Simulation summary

Calculations on an MFM capacitor at 0 V (ferroelectric: Pca21 Hf0.5Zr0.5O2 (111), both electrodes: Pt (111)) (6 cation planes thick, ordered alloy, fcc Pt strained to fit the film, abrupt single-domain model, polarization counted from cubic fluorite, with 1/2 O removed for each outermost cation at its top interface, polarized toward the top interface) with PBEsol on r²SCAN+rVV10 geometries (remark: the same calculation in HSE06 missed its lab check; an electrode reconstructed) yield an electron injection barrier at the electrode from which the polarization points away of 2.10 eV, a φ_Bn at the interface where P points from the film into the electrode of 1.89 eV, a hole Schottky barrier height with polarization pointing away from the interface of 1.92 eV and an E_F − E_V at the interface that the polarisation points towards of 2.13 eV.